First-principles data

r2SCAN+rVV10 run on Ni4TiSiO8 (space group F-43m) finished: heat of formation = -2.07 eV atom⁻¹